At the PBEsol level, CsRbY2Cd2N4 (space group P222) shows an average nearest-neighbor distance around Cs (CN = 6) of 3.290 Å.